First-principles data

## orthorhombic silicon monoselenide in Pnma
r²SCAN+D4 results
average volume per atom: 21.9 Å3/atom

## AgZn5 in P-62m
r²SCAN+rVV10, from the optical spectrum results
ω_p,intra: 6.84 eV

## rhombohedral HfTi3C4 in R-3m
r2SCAN results
magnetic moment per atom: 0.00 μB/atom

## monoclinic Ag5BiO4 in P2_1/c
r2SCAN results
electronic part of the relative permittivity at the r²SCAN level: 6.94

## cubic lithium oxychloride in Pm-3m
HSE06 results
computed E_gap: 6.43 eV

## Gd2HgO4 in P-3m1, temperature: 300
Boltzmann equation in r²SCAN results
r2SCAN BTE mode-averaged phonon linewidth normalized by frequency at 300 K: 2.14 %
r2SCAN BTE coherent share of κ_lat at 300 K: 1.83 %

## monoclinic KNiSbO4 in Cm
r²SCAN+U results
magnetic moment per atom: 0.00 μB/atom

## cubic Cu22Si7 in Fm-3m
r2SCAN results
average volume per atom: 12.4 Å3/atom

## ilmenite cadmium metastannate
HSE06 results
κ_ph at 300 K along the most thermally conductive direction, from the BTE at the HSE06 level: 8.21 W/m-K
increase in lattice thermal conductivity on isotopic purification at 300 K (HSE06): 1.3 %

## hexagonal LiPF6·3H2O in P6_3mc
r²SCAN+rVV10 results
computed E_gap: 6.56 eV

## (010) orthorhombic MgCdSe2 surface in Pmn2_1
r²SCAN+rVV10 results
specific surface energy: 0.50 J/m2

## Ag2HgSiSe3S in Cm
HSE06 results
computed E_gap: 1.01 eV

## V2Si2O7 in P-1, start: r²SCAN
spin-polarised G₀W₀@r²SCAN (with PBEsol+U's spin-orbit coupling added) results
r2SCAN+G0W0 band gap with SOC: 2.59 eV
energy separation between spin-up and spin-down conduction band minima from single-shot GW on r2SCAN with SOC: 0.00 eV
r2SCAN+G0W0+SOC separation between the conduction band edge and the lowest unoccupied d state: 0.00 eV

## zinc-blende cobalt monoxide
r2SCAN results
crystallographic density D_x: 5.44 g/cm^3
energy above the convex hull of competing phases: 65 meV per atom
cohesive energy (E_coh): 4.88 eV atom⁻¹
expt.: CoO (Fm-3m): density = 6.46 g/cm³, cohesive energy = 911.8 kJ/mol (298 K)

## Sr5Ag2O8 in Immm, (114) surface
r2SCAN results
specific surface energy: 0.83 J/m2

## Pr2C2H in C2/m
r2SCAN results
B_0: 59 GPa